Formula & Space group & Case & Theory & Result & observed \\
\hline
hexagonal WC & P-6m2 & - & r2SCAN & elastic stiffness constant C$_{33}$ 993.3 GPa; elastic stiffness constant C$_{44}$ 315.8 GPa; Poisson's ratio from the Hill-averaged bulk and shear moduli 0.205; polycrystalline P-wave velocity 7.156 km s⁻¹; transverse sound velocity v$_{t}$ of the polycrystalline aggregate 4.361 km s⁻¹; Θ$_{D}$ (elastic) 656.6 K & C33 = 972 GPa (single crystal), C44 = 328 GPa (single crystal), Poisson's ratio = 0.21 (ceramic), longitudinal speed of sound = 6655 m/s, or 6.655 km/s, transverse speed of sound = 3980 m/s, Debye temperature = 621 K (calorimetric, per gram-atom basis, average or preferred value, low-temperature heat capacity) \\
Li$_{3}$SbTe$_{3}$S & R3m & - & PBEsol & elastic stiffness constant C$_{33}$ 12.78 GPa; elastic stiffness constant C$_{44}$ 5.51 GPa & - \\
ordered Pb$_{2}$AlTa$_{0.5}$Nb$_{0.5}$O$_{6}$ & I4/mmm & with the lattice vectors of Ba$_{4}$Al$_{2}$TaNbO$_{12}$ & r2SCAN+rVV10 & elastic stiffness constant C$_{33}$ 231.0 GPa; elastic stiffness constant C$_{44}$ 106.0 GPa & - \\
ordered InTe$_{0.25}$Se$_{0.5}$S$_{0.25}$ & P3m1 & - & PBE+D3(BJ) & elastic stiffness constant C$_{33}$ 33.67 GPa; elastic stiffness constant C$_{44}$ 10.65 GPa & - \\
Cu2AlGaO4 & P-3m1 & - & PBEsol & elastic stiffness constant C$_{33}$ 538.9 GPa; elastic stiffness constant C$_{44}$ 33.46 GPa; Poisson's ratio from the Hill-averaged bulk and shear moduli 0.322; polycrystalline P-wave velocity 6.839 km s⁻¹; transverse sound velocity v$_{t}$ of the polycrystalline aggregate 3.506 km s⁻¹; Θ$_{D}$ (elastic) 535.0 K & - \\
Ta3CP2 & R32 & - & PBE & elastic stiffness constant C$_{33}$ 432.7 GPa; elastic stiffness constant C$_{44}$ 135.4 GPa & - \\
BHfN2Cl & I-4m2 & - & LDA & elastic stiffness constant C$_{33}$ 316.0 GPa; elastic stiffness constant C$_{44}$ 14.68 GPa; Poisson's ratio from the Hill-averaged bulk and shear moduli 0.402; polycrystalline P-wave velocity 5.611 km s⁻¹; transverse sound velocity v$_{t}$ of the polycrystalline aggregate 2.272 km s⁻¹; Θ$_{D}$ (elastic) 325.5 K & - \\
indium monosulfide & R3m & - & PBE+D3(BJ) & elastic stiffness constant C$_{33}$ 35.57 GPa; elastic stiffness constant C$_{44}$ 11.67 GPa; Poisson's ratio from the Hill-averaged bulk and shear moduli 0.259 & - \\